First-principles data

- YSb3Se6 (P21/m), (001) surface: DFT (r2SCAN) γ_surf 0.11 J/m2
- hexagonal BaGe₂Rh₃ (No. 191), (20-21) face: DFT (r2SCAN) γ_surf 1.24 J/m2
- scheelite-type NaO₈SmW₂ (No. 82), (123) face: r2SCAN+rVV10 γ_surf 1.01 J/m2
- tetragonal C₃Nb₂Zr (No. 139), (110) face: DFT (r2SCAN) γ_surf 1.52 J/m2
- tetragonal tantalum phosphide (No. 109), (110) face: DFT (r2SCAN) γ_surf 2.47 J/m2
- tetragonal Mo₃Ta (No. 123), (111) face: DFT (r2SCAN) γ_surf 3.34 J/m2
- monoclinic Ag₂GeTe₃ (No. 9), (33-1) face: r2SCAN+rVV10 (remark: may be polar) γ_surf 0.42 J/m2
- tetragonal AlRu₂Sc₄Zn (No. 123), (112) face: DFT (r2SCAN) γ_surf 1.58 J/m2
- AsSF (P212121), (011) surface: r2SCAN+rVV10 γ_surf 0.26 J/m2
- TiMoB4 (Immm), (103) surface: DFT (r2SCAN) γ_surf 2.54 J/m2
- hexagonal AlMgY (No. 194), (10-13) face: DFT (PBEsol) γ_surf 1.15 J/m2
- cubic Cu₃Zn (No. 221), (221) face: DFT (r2SCAN) γ_surf 1.60 J/m2
- orthorhombic HfMoV (No. 74), (010) face: DFT (r2SCAN) γ_surf 2.69 J/m2
- LaInSb2 (Pnma), (011) surface: DFT (r2SCAN) γ_surf 0.63 J/m2
- NiCr2GeO6 (R3), (0001) surface: r2SCAN+U γ_surf 1.60 J/m2
- tetragonal KLiPSbZn (No. 129), (110) face: r2SCAN+rVV10 (remark: perhaps lowered by a distortion) γ_surf 0.58 J/m2
- trigonal Sb₂Te (No. 164), (02-21) face: r2SCAN+rVV10 γ_surf 0.35 J/m2
- monoclinic Bi₂Cs₃O₁₂V₃ (No. 15), (130) face: DFT (r2SCAN) γ_surf 0.37 J/m2
- NbVN (P4/nmm), (001) surface: DFT (PBEsol) γ_surf 1.28 J/m2
- triclinic Mg₄O₃₀Zr₁₃ (No. 2), (1-11) face: DFT (r2SCAN) γ_surf 1.13 J/m2
- rhombohedral InS₂Sc (No. 166), (0001) face: r2SCAN+rVV10 (remark: may be polar) γ_surf 0.67 J/m2
- Nb5Si3 (I4/mcm), (100) surface: DFT (r2SCAN) γ_surf 2.66 J/m2
- monoclinic AsCd₂P₃Si₂ (No. 5), (210) face: DFT (r2SCAN) γ_surf 0.78 J/m2
- orthorhombic Ba₂Sn (No. 62), (111) face: r2SCAN+rVV10 γ_surf 0.58 J/m2
- orthorhombic BaHgSnSr (No. 38), (001) face: DFT (r2SCAN) γ_surf 0.35 J/m2
- hexagonal As₂BaO₆ (No. 193), (10-12) face: DFT (r2SCAN) γ_surf 0.62 J/m2
- YTcRu (Cmcm), (112) surface: DFT (r2SCAN) γ_surf 1.95 J/m2
- Tl3AsS3 (R3m), (21-31) surface: r2SCAN+rVV10 γ_surf 0.37 J/m2
- monoclinic Cs₃F₆Nb₂O₆Sb (No. 13), (010) face: DFT (r2SCAN) γ_surf 0.34 J/m2
- CuAl2-type NiTa₂ (No. 140), (310) face, without spin polarization: DFT (r2SCAN) γ_surf 3.02 J/m2
- Li2GaAlSi2 (P-4m2), (100) surface: DFT (r2SCAN) γ_surf 0.92 J/m2
- beta-MnO₅Te₂, (011) face: r2SCAN+U (remark: perhaps lowered by a distortion) γ_surf 0.49 J/m2